an isolated pair of neutral N and Al atoms, lowest electronic state found, relative to the separate atoms by scalar-relativistic ωB97M-V (remark: not checked against measurements) => interaction energy (0.3 Å apart) 980.2 eV, interaction energy (0.35 Å apart) 679.8 eV, interaction energy (0.4 Å apart) 480.3 eV, interaction energy (0.45 Å apart) 345.8 eV, interaction energy (0.5 Å apart) 253.9 eV, interaction energy (0.6 Å apart) 144.9 eV
gaseous MgBr(OH), name: bromo(hydroxo)magnesium by ωB97M-V without VV10//ωB97X-D3(BJ) => dipole moment 1.89 D